At the vdW-DF-cx level, a Sc2Te3(11-20) slab (R-3) (10.6 Å thick film) shows a valence band maximum below the vacuum level of 5.43 eV.
At the PBEsol level, ordered In0.4Ga0.6P0.2Sb0.8 (R3m) shows a K_0 of 50 GPa.
According to r2SCAN, a neutral Pb vacancy (site 3 of 3) in alamosite (PbSiO3) (60-atom simulation cell, with respect to the elemental phases) has a ΔE_f of 5.02 eV.
At the HSE06 level, a KZnSb(11-20) slab (P-6m2) (9.0 Å thick film) shows a surface energy of 0.43 J/m^2.
At the PBEsol level, a CoPt2Cu4(010) slab (Immm) (3.6 Å thick film) shows a magnetization M of 0.35 Bohr magnetons per atom.
According to r2SCAN+rVV10, Ag substituting for Cu in NaCuMnSe2 (Cm) (site fraction 1/6) has a total spin magnetic moment of the cell of 0.000 μB and a maximum local spin moment of 4.309 μB.
At the HSE03 level, Ca3SnSe4 (P4/mmm) shows a calculated direct band gap of 0.599 eV.
According to r2SCAN, a neutral native F interstitial in HgMnF6 (R-3) (32-atom simulation cell, with respect to the elemental phases) has a ΔE_f of 0.90 eV.
At the r2SCAN level, ordered LaP0.25As0.75 (Cmmm) shows an average volume per atom of 29.3 A^3/atom.
At the TM level, a neutral Cr vacancy in CrRuFeGe (R3m) (32-atom cell) (remark: doubtful) shows a total spin magnetic moment of the cell of 0.216 μB and a maximum local spin moment of 1.990 μB.
At the r2SCAN level, Ta5Pd (P-1) shows a DOS within ~0.4 eV of E_F of 0.723 states/eV per atom, a G_H of 70.67 GPa, a VRH Young's modulus of 190.7 GPa, a Poisson's ratio (Voigt–Reuss–Hill average) of 0.349, a longitudinal wave speed c_L in a polycrystal of 4.363 km/s and a shear sound speed (polycrystalline) of 2.101 km/s.
According to HSE06, a Rb2HOBr(010) slab (P2_1/m) (6.6 Å thick film) has a film thickness measured between the outermost atomic centers of 5.482 Å and a shortest interatomic distance of 0.957 Å.
At the HSE06 level, BeAg2SiS4 (I-4) shows a calculated maximum bandgap in the neighbourhood of the Fermi energy of 3.417 eV and a calculated E_gap (HOMO-LUMO) of 3.417 eV.
According to mBEEF, neutral H in an interstitial position in BaPtAl6 (P4/mmm) (32 atoms per supercell) has a DOS within ~0.4 eV of E_F of 0.278 states/eV per atom.
According to PET-MAD-S 1.6 (machine-learned potential), a Cu6Zn(10-11) slab (R-3) (12.7 Å thick film) has a surface energy of 1.90 J/m^2.
At the r2SCAN level, a slab model of the (100) surface of Rb2AuCuTe2 (thickness ≈ 8 Å, indices referred to the ordered cell) (remark: doubtful) shows an optical absorption of the free-standing film at λ = 589 nm of 4.368 %.